First-principles data

compound  system  theory  remark  result
otherwise H-saturated Si(110) surface  band of the torsion of SiH bonded to Si (mixed with the wag of H bonded to two Si; one mode per cell) at the reacting site after the step Si2H5* → SiH* + SiH4(g) (at two bonded surface atoms (Si-Si2H5 and Si-H)), 1.3 nm² cell  rev-vdW-DF2  the product may have lower forms; less sure, as it couples to atoms that were held  band position (harmonic approximation) 432 cm^-1
α-cristobalite SiO2(101) surface with 4.9 single silanol groups per nm²  band of the Si-O stretch of OH bonded to Si (mixed with the bend of OH bonded to Si; motion of the slab's own bonds; 3 modes per cell) at the reacting site before the step Hf-O-H* + HfCl4 → Hf-O-HfCl3* + HCl (earlier: HfCl4 binds at O-H and loses Cl as HCl, then H2O replaces the grafted group's Cl with OH, releasing HCl (three times)), 1.6 nm² cell  DFT (PBEsol)  such values missed their lab check in r2SCAN+rVV10  intensity-weighted mean harmonic frequency 930 cm^-1